First-principles data

When cleavage through a sheet of Ca on Cu sites in the (111) plane of Cu (Fm-3m) (4.52 Ca per nm² or 1 per 4 primitive cells of the plane, neutral cell, cut between atomic planes 2.06 Å apart) is calculated with DFT (r2SCAN), the normal traction T_n at rigid opening δ = 0.25 Å is 13.5 GPa, the normal traction T_n at rigid opening δ = 0.45 Å is 16.7 GPa, the normal traction T_n at rigid opening δ = 0.53 Å is 16.9 GPa, the normal traction T_n at rigid opening δ = 0.65 Å is 16.5 GPa, the normal traction T_n at rigid opening δ = 0.9 Å is 14.5 GPa and the normal traction T_n at rigid opening δ = 1.4 Å is 9.11 GPa.

We ran DFT (PBEsol) on cleavage through a sheet of interstitial N in the (0001) plane of Co (P6₃/mmc) (4.78 N atoms/nm² (1 per 4 primitive surface cells), charge-neutral supercell, cleaved between atomic layers 1.98 Å apart) and found that its normal traction T_n at rigid opening δ = 2.2 Å is 3.40 GPa.

When cleavage through a sheet of Os on Al sites in the (111) plane of Al (Fm3̄m) (3.63 Os atoms/nm² (1 per 4 primitive surface cells), charge-neutral supercell, cleaved between atomic layers 2.30 Å apart) is calculated with DFT (r2SCAN), the normal traction T_n at rigid opening δ = 2.2 Å is 2.96 GPa.

When cleavage on the (10-11) plane of SiC (P6₃mc) (4H crystal split into Si- and C-terminated halves between atomic planes separated by 0.48 Å) is calculated with DFT (r2SCAN), the normal traction T_n at rigid opening δ = 0.15 Å is 34.8 GPa, the normal traction T_n at rigid opening δ = 0.3 Å is 53.6 GPa, the normal traction T_n at rigid opening δ = 0.45 Å is 62.5 GPa, the normal traction T_n at rigid opening δ = 0.6 Å is 65.1 GPa, the normal traction T_n at rigid opening δ = 0.8 Å is 62.6 GPa and the normal traction T_n at rigid opening δ = 1.05 Å is 49.9 GPa.

When cleavage on the (110) plane of TiO₂ (P4₂/mnm) (tetragonal rutile structure, split between adjacent oxygen planes spaced 0.71 Å apart) is calculated with DFT (r2SCAN), the normal traction T_n at rigid opening δ = 0.15 Å is 18.1 GPa, the normal traction T_n at rigid opening δ = 0.3 Å is 24.9 GPa, the normal traction T_n at rigid opening δ = 0.45 Å is 26.0 GPa, the normal traction T_n at rigid opening δ = 0.6 Å is 24.4 GPa, the normal traction T_n at rigid opening δ = 0.8 Å is 20.5 GPa and the normal traction T_n at rigid opening δ = 1.05 Å is 15.4 GPa.

When cleavage on the (100) plane of IrAl (Pm-3m) (cut between atomic planes 1.50 Å apart, with Al outermost on one side and Ir on the other) is calculated with DFT (r2SCAN), the normal traction T_n at rigid opening δ = 0.15 Å is 21.1 GPa, the normal traction T_n at rigid opening δ = 0.3 Å is 31.1 GPa, the normal traction T_n at rigid opening δ = 0.45 Å is 36.0 GPa, the normal traction T_n at rigid opening δ = 0.6 Å is 37.3 GPa, the normal traction T_n at rigid opening δ = 0.67 Å is 37.4 GPa and the normal traction T_n at rigid opening δ = 0.8 Å is 36.9 GPa.

When cleavage on the (111) plane of Ir (Fm3̄m) (cleaved between atomic layers spaced 2.22 Å apart) is calculated with DFT (r2SCAN), the normal traction T_n at rigid opening δ = 1.4 Å is 15.0 GPa, the normal traction T_n at rigid opening δ = 1.9 Å is 6.81 GPa, the normal traction T_n at rigid opening δ = 2.6 Å is 2.21 GPa and the normal traction T_n at rigid opening δ = 3.6 Å is 0.46 GPa.

When cleavage on the (111) plane of Pt (Fm3̄m) (cleaved between atomic layers spaced 2.27 Å apart) is calculated with DFT (r2SCAN) (remark: a lower, probably false magnetic state was set aside), the normal traction T_n at rigid opening δ = 1.4 Å is 10.5 GPa, the normal traction T_n at rigid opening δ = 1.9 Å is 5.13 GPa, the normal traction T_n at rigid opening δ = 2.6 Å is 1.60 GPa and the normal traction T_n at rigid opening δ = 3.6 Å is 0.29 GPa.

When cleavage through a sheet of interstitial H in the (111) plane of Ge (Fd3̄m) (14.31 H atoms/nm² (2 per primitive in-plane cell), charge-neutral supercell, cleaved between atomic layers 2.46 Å apart) is calculated with DFT (r2SCAN) (remark: the guests by themselves already part the crystal), the normal traction T_n at rigid opening δ = 0.25 Å is -0.26 GPa, the normal traction T_n at rigid opening δ = 0.45 Å is 0.00 GPa, the normal traction T_n at rigid opening δ = 0.65 Å is 0.04 GPa, the normal traction T_n at rigid opening δ = 0.9 Å is 0.20 GPa, the normal traction T_n at rigid opening δ = 1.08 Å is 0.19 GPa and the normal traction T_n at rigid opening δ = 1.4 Å is 0.16 GPa.

When cleavage on the (010) plane of TiSi₂ (Fddd) (C54 cell with b < a < c, bulk layer spacing d = 1.20 Å at the cleavage plane, two mixed Ti–Si surfaces) is calculated with DFT (r2SCAN), the normal traction T_n at rigid opening δ = 0.15 Å is 16.0 GPa, the normal traction T_n at rigid opening δ = 0.3 Å is 25.8 GPa, the normal traction T_n at rigid opening δ = 0.45 Å is 30.9 GPa, the normal traction T_n at rigid opening δ = 0.6 Å is 32.7 GPa, the normal traction T_n at rigid opening δ = 0.8 Å is 31.5 GPa and the normal traction T_n at rigid opening δ = 1.05 Å is 26.0 GPa.

We ran DFT (r2SCAN) on cleavage on the (100) plane of Si (Fd3̄m) (cleaved between atomic layers spaced 1.36 Å apart) and found that its normal traction T_n at rigid opening δ = 0.15 Å is 13.5 GPa, its normal traction T_n at rigid opening δ = 0.3 Å is 24.2 GPa, its normal traction T_n at rigid opening δ = 0.45 Å is 31.7 GPa, its normal traction T_n at rigid opening δ = 0.6 Å is 34.0 GPa, its normal traction T_n at rigid opening δ = 0.8 Å is 31.2 GPa and its normal traction T_n at rigid opening δ = 1.05 Å is 26.8 GPa.

We ran DFT (r2SCAN) on cleavage on the (100) plane of TiN (Fm3̄m) (separated between two adjacent mixed Ti–N layers, originally 2.12 Å apart) and found that its normal traction T_n at rigid opening δ = 0.15 Å is 23.0 GPa, its normal traction T_n at rigid opening δ = 0.3 Å is 31.0 GPa, its normal traction T_n at rigid opening δ = 0.39 Å is 31.9 GPa, its normal traction T_n at rigid opening δ = 0.45 Å is 31.5 GPa, its normal traction T_n at rigid opening δ = 0.6 Å is 28.5 GPa and its normal traction T_n at rigid opening δ = 0.8 Å is 22.5 GPa.

We ran DFT (r2SCAN) on cleavage through a sheet of interstitial H in the (110) plane of Mo (Im3̄m) (3.56 H atoms/nm² (1 per 4 primitive surface cells), charge-neutral supercell, cleaved between atomic layers 2.23 Å apart) and found that its normal traction T_n at rigid opening δ = 0.25 Å is 27.8 GPa, its normal traction T_n at rigid opening δ = 0.45 Å is 35.3 GPa, its normal traction T_n at rigid opening δ = 0.57 Å is 36.3 GPa, its normal traction T_n at rigid opening δ = 0.65 Å is 36.0 GPa, its normal traction T_n at rigid opening δ = 0.9 Å is 32.1 GPa and its normal traction T_n at rigid opening δ = 1.4 Å is 20.6 GPa.

We ran DFT (r2SCAN) on cleavage on the (100) plane of MgO (Fm-3m) (cut between atomic planes 2.10 Å apart, with Mg and O outermost on both sides) and found that its normal traction T_n at rigid opening δ = 0.15 Å is 14.9 GPa, its normal traction T_n at rigid opening δ = 0.3 Å is 19.5 GPa, its normal traction T_n at rigid opening δ = 0.38 Å is 19.9 GPa, its normal traction T_n at rigid opening δ = 0.45 Å is 19.6 GPa, its normal traction T_n at rigid opening δ = 0.6 Å is 17.7 GPa and its normal traction T_n at rigid opening δ = 0.8 Å is 14.1 GPa.

When cleavage on the (111) plane of AuAl2 (Fm-3m) (fluorite-type structure, cut between atomic planes 1.73 Å apart, with Al outermost on both sides) is calculated with DFT (r2SCAN), the normal traction T_n at rigid opening δ = 1.05 Å is 13.1 GPa, the normal traction T_n at rigid opening δ = 1.4 Å is 9.01 GPa, the normal traction T_n at rigid opening δ = 1.9 Å is 4.64 GPa, the normal traction T_n at rigid opening δ = 2.6 Å is 1.84 GPa and the normal traction T_n at rigid opening δ = 3.6 Å is 0.47 GPa.

When cleavage through a sheet of Cu on Ru sites in the (0001) plane of Ru (P6₃/mmc) (3.95 Cu atoms/nm² (1 per 4 primitive surface cells), charge-neutral supercell, cleaved between atomic layers 2.13 Å apart) is calculated with DFT (r2SCAN), the normal traction T_n at rigid opening δ = 0.25 Å is 29.4 GPa, the normal traction T_n at rigid opening δ = 0.45 Å is 35.1 GPa, the normal traction T_n at rigid opening δ = 0.52 Å is 35.3 GPa, the normal traction T_n at rigid opening δ = 0.65 Å is 34.6 GPa, the normal traction T_n at rigid opening δ = 0.9 Å is 30.3 GPa and the normal traction T_n at rigid opening δ = 1.4 Å is 18.8 GPa.

We ran DFT (r2SCAN) on cleavage on the (110) plane of RhAl (Pm-3m) (cut between atomic planes 2.10 Å apart, with Rh and Al outermost on both sides) and found that its normal traction T_n at rigid opening δ = 1.05 Å is 20.8 GPa, its normal traction T_n at rigid opening δ = 1.4 Å is 14.0 GPa, its normal traction T_n at rigid opening δ = 1.9 Å is 7.92 GPa, its normal traction T_n at rigid opening δ = 2.6 Å is 2.71 GPa and its normal traction T_n at rigid opening δ = 3.6 Å is 0.63 GPa.